Computed values

α-cristobalite SiO2(101) with 4.9 NH2 per nm², etch step (*O)3Si(NH2) + HF(g) + HF(g) → (*O)2SiF(NH2) + *OH + HF(g) (HF breaking the Si-O back bond, with a second HF as the proton's relay), 1.63 nm² cell | r2SCAN+rVV10 (remark: the surface is metastable, as it has a lower form) | r(Si–F) (newly formed bond, product) 1.58 Å | r(O–H) (newly formed bond, product) 0.97 Å
β-Si3N4(0001) with 6.0 Si-H and 6.0 NH per nm², etch step (*N)2(*NH)SiH + HF(g) → (*N)2(*NH)SiF + H2(g) (HF replacing H), 1.50 nm² cell | r2SCAN+rVV10 | r(Si–F) (newly formed bond, product) 1.61 Å
H-terminated Si(100)-(2×1), one H per dimer atom, etch step (*Si)2(*SiH)SiF + F(g) → (*Si)(*SiH)SiF2 + *Si• (F• breaking the Si-Si back bond), periodic surface cell, 1.18 nm² in area | r2SCAN+rVV10 | length of the Si–F bond formed in the reaction, in the product geometry 1.60 Å